Relaxed structures from a DFT study of a Si vacancy near the interface of SiO2 on relaxed Si0.25Ge0.75(001)

They can include metastable forms and reference structures, such as a clean host or a free molecule. Learned potentials proposed many of the starting structures, and made any amorphous part.

A periodic cell (Ge70H4O72Si65), relaxed in r2SCAN:
211
Lattice="11.2212 0 0 0 11.2212 0 0.0683 0.5976 30.4881" pbc="T T T"
O 10.703 5.462 0.131
O 11.189 0.357 0.328
O 3.603 11.146 0.429
Ge 6.705 1.183 0.49
Ge 1.735 7.426 0.495
O 5.393 9.312 0.467
Si 4.836 4.813 0.714
Si 6.711 6.39 0.722
Si 1.004 1.523 0.846
Si 10.126 10.406 0.768
Si 9.679 4.473 0.912
Si 5.915 8.381 1.716
Si 2.801 0.396 1.815
Ge 5.718 2.945 1.933
Ge 2.956 5.816 1.878
Ge 0.138 8.672 1.926
Ge 8.387 0.195 2.007
Ge 11.069 3.031 2.165
Ge 8.357 5.774 2.311
Ge 4.215 1.621 3.328
Ge 1.495 4.423 3.339
Ge 4.341 7.271 3.289
Ge 7.089 9.837 3.31
Ge 1.616 10.043 3.301
Ge 9.906 7.301 3.404
Ge 9.731 1.583 3.54
Ge 7.064 4.212 3.583
Ge 5.632 0.106 4.683
Si 2.953 8.643 4.734
Ge 0.08 0.145 4.752
Si 2.873 3.027 4.758
Ge 0.071 5.816 4.77
Ge 5.62 5.763 4.792
Si 8.522 8.637 4.815
Si 8.475 2.957 4.992
Ge 1.478 1.621 6.13
Ge 7.106 7.194 6.139
Ge 1.51 7.254 6.12
Si 4.27 9.997 6.146
Ge 7.031 1.515 6.192
Si 4.221 4.388 6.177
Si 9.903 4.407 6.193
Si 9.896 9.999 6.174
Ge 2.892 0.187 7.538
Ge 5.675 8.624 7.532
Ge 8.506 0.154 7.576
Ge 0.075 3.018 7.563
Ge 5.635 2.989 7.559
Ge 2.862 5.808 7.555
Ge 8.506 5.792 7.57
Ge 0.07 8.624 7.562
Ge 4.248 1.608 9.008
Ge 9.883 1.614 8.982
Ge 1.484 4.397 8.998
Ge 7.093 4.377 8.984
Ge 4.259 7.236 8.97
Ge 9.873 7.223 8.999
Ge 1.496 10.012 8.995
Ge 7.092 9.985 8.991
Si 2.902 3.043 10.387
Si 8.52 3.009 10.373
Ge 0.045 5.785 10.398
Ge 5.649 5.802 10.371
Si 2.893 8.629 10.389
Si 8.475 8.618 10.38
Ge 0.068 11.419 10.405
Ge 5.682 11.404 10.4
Si 9.85 9.993 11.72
Ge 7.125 1.64 11.767
Ge 1.519 1.663 11.776
Si 4.257 4.421 11.764
Si 9.869 4.379 11.762
Ge 1.494 7.205 11.765
Ge 7.054 7.242 11.768
Si 4.277 9.996 11.76
Ge 5.71 3.1 13.133
Ge 8.452 5.771 13.104
Ge 11.217 8.596 13.096
Ge 2.947 11.434 13.137
Ge 8.524 11.393 13.146
Ge 0.106 3.076 13.188
Ge 2.895 5.796 13.21
Ge 5.618 8.624 13.222
Ge 1.452 10 14.428
Ge 9.935 1.614 14.538
Ge 9.829 7.144 14.532
Ge 4.373 1.683 14.563
Ge 7.034 4.517 14.65
Ge 7.103 10.017 14.593
Ge 1.517 4.435 14.732
Ge 4.207 7.215 14.718
Si 8.525 3.042 15.818
Si 8.481 8.57 15.911
Ge 0.158 11.425 15.928
Si 3.001 3 16.011
Si 2.69 8.643 15.979
Ge 5.785 11.487 16.028
Ge 0.036 5.894 16.106
Ge 5.532 5.787 16.203
Ge 3.82 10.454 17.033
Si 2.133 0.984 17.101
Si 10.268 9.63 17.054
Si 7.219 1.797 17.272
Ge 9.947 4.184 17.341
Si 0.769 7.924 17.28
Si 7.076 7.375 17.466
H 10.994 3.169 17.831
O 6.221 2.947 17.912
O 8.246 1.182 18.411
O 8.017 6.46 18.425
O 6.452 8.508 18.509
H 4.019 10.161 18.518
O 9.75 10.151 18.531
O 1.927 0.856 18.758
O 3.972 4.341 18.926
O 0.803 7.76 18.939
Si 5.189 3.226 19.133
Si 8.914 5.323 19.143
O 4.368 1.829 19.308
O 1.449 5.324 19.3
Si 8.884 11.236 19.351
Si 2.862 1.567 19.865
Si 2.645 4.429 19.884
O 10.156 6.054 19.901
Si 0.491 6.496 19.904
Si 6.61 9.199 19.972
O 7.592 10.479 19.975
O 2.088 2.952 20.16
O 7.976 4.57 20.249
O 9.891 0.666 20.467
O 5.148 9.676 20.533
Si 6.494 4.181 20.821
O 7.2 8.14 21.066
O 3.126 0.816 21.244
O 5.642 5.525 21.18
O 3.901 7.485 21.242
O 3.079 4.991 21.33
O 0.855 6.788 21.447
Si 4.232 6.004 21.793
Si 4.354 8.952 21.758
Si 10.475 11.432 21.92
O 9.954 9.914 22.071
O 6.661 3.287 22.164
O 0.858 11.373 22.21
O 3.04 9.719 22.292
Si 2.456 11.23 22.453
Si 6.937 8.082 22.667
O 5.468 8.742 22.946
O 9.832 1.185 23.029
Si 0.434 6.654 22.997
O 7.027 6.553 23.153
O 10.477 7.692 23.312
O 10.975 5.237 23.396
O 4.206 5.997 23.405
Si 9.653 9.051 23.393
O 8.056 8.88 23.503
Si 6.442 2.981 23.738
O 2.976 0.566 23.883
O 1.756 6.909 23.904
O 5.077 2.155 23.972
O 7.618 2 24.229
Si 9.209 1.835 24.364
O 9.859 3.271 24.607
O 6.438 4.389 24.557
Si 7.125 5.862 24.609
Si 3.111 6.317 24.558
Si 10.1 4.846 24.706
O 10.15 9.793 24.704
Si 4.025 1.32 24.871
O 8.705 5.65 24.893
O 2.807 4.946 25.341
O 3.784 7.392 25.56
O 9.504 0.913 25.656
O 3.194 2.387 25.749
O 6.41 6.887 25.664
O 4.768 11.535 25.921
O 10.986 5.156 26.016
Si 10.271 10.754 25.959
O 0.635 10.991 26.178
Si 3.258 3.845 26.422
Si 5.131 7.554 26.452
O 5.223 9.125 26.867
O 4.713 4.176 27.047
Si 4.523 10.56 27.209
O 9.643 10.041 27.273
O 2.916 10.437 27.387
Si 10.777 5.095 27.607
Si 1.455 11.076 27.568
O 2.263 3.863 27.671
O 5.011 6.692 27.82
O 1.438 1.395 28.01
O 9.278 5.598 27.971
O 11.005 3.577 28.172
Si 5.275 5.139 28.215
O 6.846 4.762 28.326
O 0.632 6.126 28.263
Si 1.247 2.919 28.472
O 5.07 11.153 28.64
Si 10.327 9.688 28.692
O 0.657 10.187 28.663
O 10.355 8.117 29.021
Si 8.107 5.438 29.069
Si 0.249 7.048 29.546
H 7.455 2.336 29.734
O 4.568 4.918 29.655
O 7.565 6.84 29.729
O 9.522 10.456 29.864
O 1.595 2.975 30.041
O 8.699 4.486 30.262
Si 5.126 11.347 30.275
H 2.802 9.038 30.431

A periodic cell (Ge70H4O72Si65, charge -1, net moment 1 μB), relaxed in r2SCAN:
211
Lattice="11.2212 0 0 0 11.2212 0 0.0683 0.5976 30.4881" pbc="T T T"
O 10.706 5.452 0.118
O 11.191 0.357 0.319
O 3.6 11.143 0.421
Ge 6.704 1.182 0.489
Ge 1.737 7.425 0.498
O 5.394 9.308 0.46
Si 4.839 4.815 0.714
Si 6.713 6.392 0.723
Si 1.005 1.522 0.844
Si 10.128 10.407 0.77
Si 9.68 4.471 0.91
Si 5.914 8.382 1.717
Si 2.803 0.394 1.814
Ge 5.718 2.946 1.934
Ge 2.959 5.815 1.882
Ge 0.138 8.673 1.928
Ge 8.388 0.195 2.008
Ge 11.069 3.03 2.162
Ge 8.362 5.775 2.307
Ge 4.214 1.619 3.327
Ge 1.493 4.422 3.341
Ge 4.344 7.276 3.29
Ge 7.088 9.837 3.311
Ge 1.618 10.045 3.303
Ge 9.908 7.301 3.407
Ge 9.732 1.584 3.542
Ge 7.067 4.216 3.583
Ge 5.634 0.108 4.687
Si 2.953 8.644 4.738
Ge 0.082 0.146 4.755
Si 2.872 3.026 4.758
Ge 0.073 5.816 4.775
Ge 5.623 5.767 4.793
Si 8.522 8.636 4.817
Si 8.475 2.959 4.995
Ge 1.479 1.62 6.136
Ge 7.111 7.196 6.147
Ge 1.513 7.253 6.125
Ge 7.031 1.518 6.197
Si 4.221 4.39 6.169
Si 9.903 4.407 6.199
Si 4.271 9.998 6.151
Si 9.896 9.999 6.174
Ge 2.893 0.188 7.549
Ge 5.677 8.625 7.541
Ge 8.506 0.154 7.579
Ge 0.076 3.018 7.571
Ge 5.631 2.997 7.559
Ge 2.868 5.803 7.558
Ge 8.509 5.793 7.582
Ge 0.07 8.625 7.566
Ge 4.251 1.617 9.015
Ge 9.88 1.613 8.991
Ge 1.49 4.395 9.005
Ge 7.089 4.379 8.993
Ge 4.264 7.228 8.976
Ge 9.882 7.224 9.013
Ge 1.495 10.008 9.003
Ge 7.095 9.99 9.001
Si 2.901 3.042 10.402
Si 8.513 3.012 10.381
Ge 0.06 5.782 10.412
Ge 5.652 5.803 10.392
Si 2.899 8.62 10.392
Si 8.474 8.617 10.388
Ge 0.067 11.419 10.414
Ge 5.684 11.419 10.41
Si 9.85 9.991 11.726
Ge 1.52 1.654 11.79
Ge 7.118 1.658 11.795
Si 4.259 4.415 11.788
Si 9.868 4.381 11.765
Ge 1.517 7.193 11.787
Ge 7.063 7.245 11.789
Si 4.283 9.993 11.751
Ge 8.445 5.75 13.123
Ge 11.224 8.586 13.091
Ge 2.957 11.42 13.141
Ge 0.096 3.076 13.194
Ge 5.716 3.128 13.188
Ge 5.601 8.622 13.228
Ge 8.521 11.396 13.152
Ge 2.934 5.803 13.26
Ge 1.456 9.981 14.427
Ge 9.927 1.615 14.549
Ge 9.833 7.147 14.526
Ge 4.368 1.663 14.573
Ge 7.106 10.011 14.59
Ge 1.511 4.422 14.739
Ge 7.009 4.589 14.718
Ge 4.287 7.194 14.779
Si 8.503 3.049 15.811
Si 8.503 8.584 15.911
Ge 0.137 11.391 15.924
Si 2.852 2.837 16.007
Si 2.696 8.609 15.963
Ge 5.773 11.462 16.035
Ge 11.249 5.889 16.105
Ge 5.505 5.785 16.395
Si 10.27 9.613 17.047
Ge 3.803 10.414 17.041
Si 2.074 0.886 17.126
Si 7.216 1.776 17.261
Ge 9.925 4.186 17.337
Si 0.773 7.915 17.276
Si 7.089 7.411 17.416
O 6.206 2.908 17.913
H 10.969 3.178 17.852
O 8.25 1.169 18.403
O 8.034 6.515 18.417
O 6.474 8.55 18.487
H 4.012 10.114 18.524
O 9.755 10.138 18.531
O 1.898 0.812 18.793
O 3.927 4.31 18.912
O 0.805 7.744 18.941
Si 5.161 3.214 19.108
Si 8.892 5.352 19.12
O 4.347 1.815 19.307
O 1.414 5.296 19.304
Si 8.892 11.229 19.343
Si 2.845 1.549 19.869
Si 2.614 4.403 19.878
O 10.138 6.049 19.915
Si 0.472 6.484 19.898
Si 6.623 9.206 19.954
O 7.609 10.486 20.003
O 2.062 2.928 20.174
O 7.947 4.588 20.222
O 9.904 0.66 20.461
O 5.159 9.676 20.532
Si 6.47 4.188 20.785
O 7.201 8.134 21.05
O 5.622 5.529 21.167
O 3.882 7.487 21.224
O 3.134 0.819 21.26
O 3.059 4.983 21.317
O 0.847 6.776 21.444
Si 4.356 8.946 21.742
Si 4.209 6.003 21.769
Si 10.482 11.425 21.911
O 6.643 3.292 22.136
O 9.962 9.907 22.074
O 0.862 11.364 22.217
O 3.047 9.713 22.292
Si 2.461 11.222 22.455
Si 6.936 8.073 22.646
O 5.463 8.719 22.935
O 9.839 1.178 23.024
Si 0.419 6.639 22.988
O 7.036 6.545 23.138
O 10.456 7.672 23.307
O 10.963 5.221 23.392
O 4.186 6 23.384
Si 9.646 9.039 23.386
O 8.048 8.878 23.491
Si 6.432 2.983 23.706
O 2.974 0.551 23.894
O 1.734 6.897 23.907
O 5.077 2.142 23.954
O 7.62 2.017 24.2
Si 9.205 1.827 24.352
O 6.413 4.386 24.536
Si 3.1 6.313 24.544
O 9.875 3.25 24.626
Si 7.115 5.852 24.592
Si 10.095 4.831 24.705
O 10.144 9.764 24.709
Si 4.029 1.314 24.864
O 8.69 5.619 24.892
O 2.811 4.941 25.334
O 3.775 7.388 25.547
O 9.47 0.889 25.64
O 6.401 6.88 25.647
O 3.205 2.385 25.744
O 4.779 11.537 25.918
O 10.981 5.161 26.011
Si 10.255 10.742 25.952
O 0.617 10.998 26.168
Si 3.262 3.843 26.416
Si 5.124 7.55 26.436
O 5.213 9.121 26.853
O 4.715 4.174 27.046
Si 4.519 10.558 27.201
O 9.637 10.035 27.273
O 2.909 10.444 27.362
Si 10.777 5.102 27.603
Si 1.447 11.08 27.552
O 2.264 3.86 27.663
O 5.008 6.692 27.807
O 1.431 1.398 27.997
O 9.278 5.604 27.969
O 11.007 3.583 28.167
Si 5.276 5.142 28.212
O 6.848 4.768 28.319
O 0.634 6.132 28.254
Si 1.246 2.92 28.467
O 0.657 10.186 28.649
O 5.062 11.145 28.634
Si 10.328 9.687 28.692
O 10.359 8.117 29.021
Si 8.107 5.442 29.068
Si 0.256 7.048 29.546
H 7.45 2.331 29.728
O 4.57 4.924 29.65
O 7.564 6.843 29.725
O 9.526 10.458 29.861
O 1.597 2.971 30.034
O 8.697 4.486 30.256
Si 5.124 11.344 30.272
H 2.798 9.034 30.417

A periodic cell (Ge70H4O72Si65, charge +2), relaxed in r2SCAN:
211
Lattice="11.2212 0 0 0 11.2212 0 0.0683 0.5976 30.4881" pbc="T T T"
O 10.696 5.483 0.156
O 11.173 0.368 0.342
O 3.585 11.149 0.439
Ge 6.685 1.18 0.481
Ge 1.726 7.434 0.486
O 5.371 9.315 0.482
Si 4.821 4.815 0.709
Si 6.698 6.389 0.723
Si 0.989 1.538 0.843
Si 10.109 10.412 0.752
Si 9.668 4.481 0.908
Si 5.901 8.383 1.719
Si 2.784 0.4 1.817
Ge 5.702 2.943 1.93
Ge 2.939 5.82 1.874
Ge 0.122 8.674 1.917
Ge 8.368 0.198 2
Ge 11.05 3.038 2.174
Ge 8.341 5.774 2.317
Ge 4.203 1.622 3.328
Ge 1.485 4.423 3.334
Ge 4.324 7.267 3.288
Ge 7.082 9.837 3.308
Ge 1.597 10.04 3.294
Ge 9.894 7.302 3.394
Ge 9.714 1.58 3.533
Ge 7.051 4.206 3.577
Ge 0.067 0.141 4.75
Ge 5.619 0.104 4.683
Si 2.939 8.64 4.732
Si 2.859 3.025 4.76
Ge 0.056 5.815 4.766
Ge 5.609 5.765 4.792
Si 8.51 8.636 4.816
Si 8.459 2.954 4.996
Ge 1.466 1.612 6.127
Ge 1.501 7.247 6.113
Ge 7.099 7.189 6.135
Si 4.259 9.989 6.143
Ge 7.021 1.504 6.189
Si 4.216 4.375 6.173
Si 9.893 4.4 6.188
Si 9.889 9.995 6.17
Ge 2.881 0.176 7.538
Ge 2.856 5.798 7.547
Ge 5.668 8.618 7.533
Ge 0.06 3.006 7.564
Ge 5.628 2.978 7.564
Ge 8.496 5.787 7.57
Ge 0.064 8.616 7.559
Ge 8.498 11.365 7.577
Ge 4.239 1.589 9.006
Ge 9.866 1.605 8.983
Ge 1.48 4.383 8.986
Ge 7.089 4.368 8.98
Ge 4.252 7.223 8.96
Ge 9.868 7.217 8.996
Ge 1.485 10.001 8.994
Ge 7.085 9.979 8.991
Si 2.889 3.024 10.383
Si 8.505 3 10.383
Ge 0.05 5.775 10.387
Ge 5.64 5.792 10.368
Si 2.886 8.606 10.382
Si 8.474 8.613 10.38
Ge 0.052 11.404 10.403
Ge 5.677 11.393 10.412
Si 9.842 9.982 11.729
Ge 1.512 1.64 11.773
Ge 7.109 1.638 11.785
Si 4.252 4.398 11.753
Si 9.879 4.368 11.752
Ge 1.494 7.184 11.766
Ge 7.046 7.232 11.761
Si 4.264 9.97 11.752
Ge 8.482 5.787 13.081
Ge 11.223 8.579 13.092
Ge 2.92 11.386 13.124
Ge 8.513 11.39 13.148
Ge 0.098 3.043 13.189
Ge 5.669 3.09 13.159
Ge 2.892 5.75 13.212
Ge 5.634 8.62 13.227
Ge 1.443 9.968 14.445
Ge 9.915 1.611 14.549
Ge 9.84 7.143 14.536
Ge 4.335 1.64 14.576
Ge 7.065 4.506 14.628
Ge 7.076 10.043 14.606
Ge 4.152 7.215 14.721
Ge 1.473 4.45 14.764
Si 8.526 3.042 15.843
Si 2.709 2.72 15.929
Si 8.513 8.621 15.868
Ge 0.124 11.394 15.916
Si 2.66 8.622 16.023
Ge 5.839 6.107 16.067
Ge 5.75 11.48 16.072
Ge 11.22 5.899 16.154
Si 10.254 9.639 17.09
Ge 3.821 10.388 17.097
Si 2.063 0.82 17.203
Si 7.193 1.816 17.284
Si 0.734 7.928 17.331
Ge 9.927 4.182 17.381
Si 7.217 7.52 17.535
O 6.175 2.979 17.86
H 10.983 3.169 17.852
O 8.223 1.227 18.423
O 8.096 6.539 18.458
O 6.533 8.621 18.531
O 9.685 10.18 18.527
H 4.035 10.078 18.572
O 1.891 0.779 18.846
O 3.939 4.348 18.763
O 0.737 7.788 18.982
Si 5.147 3.246 19.094
Si 8.913 5.335 19.181
O 1.447 5.378 19.218
O 4.325 1.844 19.265
Si 8.876 11.295 19.381
Si 2.639 4.461 19.774
Si 2.837 1.594 19.887
Si 0.489 6.491 19.931
O 2.051 2.993 20.038
O 10.166 6.009 19.955
Si 6.633 9.276 20.03
O 7.592 10.571 20.044
O 7.922 4.574 20.215
O 9.922 0.712 20.451
O 5.15 9.719 20.538
Si 6.434 4.216 20.803
O 5.635 5.595 21.127
O 7.216 8.191 21.088
O 3.116 4.999 21.207
O 3.879 7.532 21.219
O 3.125 0.94 21.305
O 0.894 6.734 21.462
Si 4.211 6.042 21.747
Si 4.345 8.987 21.759
Si 10.478 11.473 21.924
O 6.566 3.317 22.136
O 9.928 9.966 22.072
O 0.859 11.404 22.196
O 3.037 9.777 22.256
Si 2.451 11.28 22.471
Si 6.933 8.112 22.693
O 5.455 8.765 22.944
O 9.841 1.245 23.011
Si 0.414 6.646 23.007
O 7.008 6.577 23.154
O 10.447 7.696 23.224
O 10.948 5.234 23.406
O 4.144 5.993 23.352
Si 9.654 9.069 23.382
O 8.055 8.909 23.525
Si 6.401 3.006 23.723
O 2.957 0.568 23.916
O 1.718 6.918 23.928
O 5.051 2.167 23.983
O 7.605 2.045 24.167
Si 9.186 1.851 24.354
O 6.401 4.413 24.538
Si 3.089 6.317 24.546
Si 7.109 5.875 24.61
O 9.855 3.265 24.669
Si 10.083 4.844 24.724
O 10.212 9.764 24.696
Si 4.011 1.33 24.894
O 8.684 5.646 24.891
O 2.804 4.944 25.33
O 3.785 7.388 25.532
O 9.425 0.867 25.609
O 6.404 6.899 25.669
O 3.173 2.388 25.773
Si 10.251 10.751 25.943
O 4.767 11.546 25.932
O 10.975 5.185 26.023
O 0.598 11.062 26.189
Si 3.244 3.853 26.425
Si 5.116 7.559 26.447
O 5.196 9.127 26.868
O 4.702 4.177 27.048
Si 4.499 10.562 27.206
O 9.629 10.027 27.255
O 2.89 10.451 27.372
Si 10.767 5.106 27.611
Si 1.436 11.102 27.569
O 2.25 3.887 27.678
O 4.99 6.697 27.816
O 9.269 5.614 27.98
O 1.446 1.409 28.053
O 10.993 3.588 28.176
Si 5.259 5.146 28.21
O 6.831 4.771 28.334
O 0.62 6.133 28.278
Si 1.238 2.939 28.478
O 5.042 11.146 28.647
Si 10.311 9.694 28.677
O 0.638 10.197 28.656
O 10.338 8.13 29.039
Si 8.093 5.448 29.067
Si 0.231 7.058 29.549
H 7.442 2.351 29.739
O 4.555 4.925 29.656
O 7.552 6.848 29.739
O 9.507 10.471 29.85
O 1.573 3.009 30.056
O 8.686 4.497 30.266
Si 5.101 11.343 30.272
H 2.8 9.053 30.451

A periodic cell (Ge70H4O72Si65, charge +2), relaxed in r2SCAN:
211
Lattice="11.2212 0 0 0 11.2212 0 0.0683 0.5976 30.4881" pbc="T T T"
O 10.622 5.543 0.153
O 11.147 0.331 0.354
O 5.38 9.312 0.447
O 3.586 11.135 0.436
Ge 6.682 1.185 0.488
Ge 1.694 7.429 0.472
Si 4.801 4.821 0.698
Si 6.689 6.383 0.708
Si 0.977 1.497 0.822
Si 10.085 10.38 0.777
Si 9.645 4.485 0.897
Si 5.887 8.38 1.695
Si 2.773 0.376 1.81
Ge 5.675 2.942 1.92
Ge 2.913 5.816 1.861
Ge 0.101 8.649 1.929
Ge 8.348 0.191 2.007
Ge 11.046 3.032 2.132
Ge 8.311 5.756 2.319
Ge 4.18 1.61 3.316
Ge 1.465 4.411 3.318
Ge 4.301 7.265 3.269
Ge 7.055 9.826 3.3
Ge 1.578 10.023 3.291
Ge 9.866 7.279 3.393
Ge 9.704 1.584 3.511
Ge 7.016 4.193 3.575
Ge 0.041 0.13 4.735
Si 2.831 3.008 4.746
Si 2.913 8.622 4.726
Ge 5.588 11.308 4.673
Ge 0.028 5.79 4.757
Ge 5.572 5.755 4.78
Si 8.478 8.617 4.806
Si 8.432 2.938 4.984
Ge 1.437 1.597 6.114
Ge 1.471 7.226 6.1
Ge 7.065 7.173 6.125
Si 4.229 9.973 6.134
Ge 6.992 1.482 6.174
Si 4.182 4.358 6.159
Si 9.861 4.382 6.179
Si 9.857 9.98 6.152
Ge 2.845 0.158 7.526
Ge 5.59 2.953 7.548
Ge 2.817 5.773 7.536
Ge 0.026 8.594 7.542
Ge 5.632 8.597 7.522
Ge 0.025 2.983 7.551
Ge 8.459 5.767 7.558
Ge 8.461 11.341 7.564
Ge 4.215 7.196 8.942
Ge 4.195 1.57 8.998
Ge 9.83 1.579 8.966
Ge 7.052 4.338 8.96
Ge 1.438 4.36 8.975
Ge 9.828 7.198 8.983
Ge 1.446 9.978 8.974
Ge 7.047 9.955 8.98
Ge 5.598 5.753 10.343
Si 2.836 2.998 10.38
Si 8.468 2.972 10.364
Ge 11.223 5.747 10.374
Si 2.843 8.578 10.356
Si 8.43 8.586 10.373
Ge 5.636 11.37 10.395
Ge 11.23 11.373 10.385
Si 9.831 4.34 11.743
Si 4.21 4.37 11.74
Ge 1.451 7.158 11.742
Ge 7.003 7.181 11.738
Si 4.218 9.939 11.723
Si 9.799 9.958 11.719
Ge 1.445 1.614 11.768
Ge 7.071 1.611 11.764
Ge 5.637 3.063 13.137
Ge 8.432 5.746 13.083
Ge 11.176 8.543 13.071
Ge 2.87 11.355 13.09
Ge 8.469 11.368 13.138
Ge 11.242 3.007 13.201
Ge 2.843 5.726 13.188
Ge 5.579 8.563 13.182
Ge 1.389 9.946 14.411
Ge 4.31 1.587 14.523
Ge 9.807 7.1 14.525
Ge 7.042 9.958 14.544
Ge 9.812 1.604 14.589
Ge 7.007 4.47 14.643
Ge 1.429 4.422 14.736
Ge 4.099 7.189 14.7
Si 8.481 8.581 15.848
Si 2.702 2.703 15.86
Si 8.403 3.008 15.94
Ge 0.068 11.371 15.882
Si 2.598 8.595 15.989
Ge 5.702 11.367 15.984
Ge 11.177 5.849 16.149
Ge 5.77 6.076 16.059
Si 2.021 0.827 17.122
Si 10.21 9.623 17.074
Ge 3.756 10.363 17.057
Si 7.025 1.686 17.3
Si 0.685 7.898 17.296
Ge 9.885 4.152 17.418
Si 7.179 7.478 17.505
O 5.759 2.615 17.818
H 10.935 3.123 17.864
O 8.059 6.5 18.429
O 8.064 1.144 18.456
O 6.509 8.594 18.494
H 3.986 10.089 18.541
O 9.658 10.189 18.508
O 1.845 0.861 18.759
O 3.818 4.253 18.848
O 0.732 7.781 18.942
Si 4.726 2.867 19.055
Si 8.899 5.348 19.207
O 1.364 5.353 19.316
Si 8.825 11.258 19.4
Si 2.843 1.65 19.785
Si 2.541 4.424 19.888
O 10.117 6.086 19.983
Si 0.451 6.541 19.954
Si 6.612 9.19 20.016
O 7.611 10.451 20.102
O 1.948 2.956 20.187
O 7.92 4.571 20.231
O 5.723 3.028 20.316
O 9.876 0.722 20.443
O 5.133 9.654 20.513
O 7.143 8.044 21.038
O 3.242 0.835 21.104
Si 6.577 4.184 21.059
O 5.616 5.48 21.155
O 3.048 5.006 21.291
O 3.9 7.477 21.285
O 0.867 6.909 21.454
Si 4.222 5.977 21.797
Si 4.349 8.957 21.769
Si 10.522 11.521 21.899
O 10.04 9.99 22.061
O 0.926 11.517 22.11
O 3.052 9.781 22.253
Si 2.528 11.324 22.359
O 6.974 3.55 22.472
Si 6.925 8.038 22.657
O 5.482 8.757 22.937
O 9.865 1.247 23.022
Si 0.526 6.798 23.032
O 6.969 6.528 23.206
O 11.076 5.381 23.415
O 4.225 5.907 23.404
O 10.627 7.868 23.419
O 8.1 8.84 23.384
Si 9.675 9.141 23.379
O 3.083 0.691 23.761
O 1.882 7.032 23.876
Si 6.588 3.07 23.969
O 5.184 2.279 24.055
Si 9.308 1.921 24.383
O 7.696 1.988 24.419
O 9.844 3.417 24.449
Si 3.18 6.359 24.563
Si 10.162 4.957 24.682
Si 7.212 5.942 24.703
O 9.94 9.975 24.697
Si 4.064 1.411 24.844
O 6.585 4.447 24.846
O 8.815 5.836 24.874
O 2.773 5.049 25.395
O 3.913 7.436 25.512
O 9.793 1.121 25.7
O 3.169 2.46 25.679
O 6.539 7.01 25.736
O 4.727 11.592 25.918
O 11.018 5.133 26.034
Si 10.312 10.841 25.964
O 0.7 10.824 26.145
Si 3.218 3.889 26.413
Si 5.208 7.62 26.47
O 5.269 9.189 26.889
O 4.668 4.201 27.055
Si 4.536 10.609 27.209
O 9.638 10.178 27.283
O 2.944 10.424 27.444
Si 10.761 5.067 27.614
Si 1.467 11.029 27.555
O 2.215 3.846 27.656
O 5.03 6.728 27.816
O 1.38 1.371 27.915
O 9.257 5.583 27.958
O 10.964 3.55 28.187
Si 5.25 5.167 28.203
O 6.813 4.759 28.336
O 0.606 6.087 28.302
Si 1.208 2.878 28.431
O 5.084 11.218 28.637
Si 10.313 9.72 28.674
O 0.651 10.198 28.688
O 10.336 8.134 28.936
Si 8.085 5.433 29.053
Si 0.196 7.066 29.524
O 4.529 4.954 29.642
H 7.443 2.35 29.746
O 7.553 6.836 29.73
O 9.494 10.422 29.88
O 1.582 2.897 30.002
O 8.677 4.484 30.254
Si 5.112 11.357 30.268
H 2.773 9.051 30.455
